DLPNO-CCSD(T)/CBS//B3LYP-D4 plus ωB97M-V/SMD solvation predicts that the SiH(SiH₃)₂–Cl + HF reaction in water (Si–Cl cleavage, cluster model of Si following a halogen etch) (3 extra explicit H2O, [etchant] = 1 M, associative pathway) (remark: this method missed its lab check; in ωB97M-V/SMD it lies below a neighboring minimum, so is no barrier from that side) has a ΔG(separated reactants → TS2) for Si–Cl bond cleavage with transfer of hydrogen at 25 °C of 12.4 kJ/mol.
PBE0-D3(BJ)/SMD//B3LYP-D4 predicts that the aqueous cleavage of the Si-O bond of Si(OH)3-OAl(OH)3⁻ (a cluster model of a silicate of Al) by HF with H3O⁺ (microsolvated by 3 additional H2O, c(preassociated etchant) = 1 mol/L, associative path) (remark: this method missed its lab check; in ωB97M-V/SMD it lies below a neighboring minimum, so is no barrier from that side; includes the metal's uptake of water; the metal may hold too few waters; forms with a further bridge, which can be much lower, were left out) has a ΔG(TS2, 2 H transfers) vs. separated reactants at 25 °C of -7.3 kJ/mol and a fourth transition-state free energy with respect to infinitely separated reactants (hydrogen transfer, 25 °C) of -5.5 kJ/mol.